DFT results

| crystal | space group | method | result |
|---|---|---|---|
| LaAsO3 | P21/c, no. 14 | r2SCAN | ion-clamped dielectric constant (r²SCAN) 4.26 |
| Ag18PdN6Se5O18 | P1, no. 1 | r2SCAN | formation energy from the elements -0.01 eV/atom |
| Tl2WO4 | P-3m1 | HSE06 | computed E_g^dir 4.41 eV; computed band gap with SOC 4.00 eV |
| Mg2ZnO3(10-12) | P-3m1, no. 164 | r2SCAN+rVV10 | E_vac − E_VBM 5.22 eV |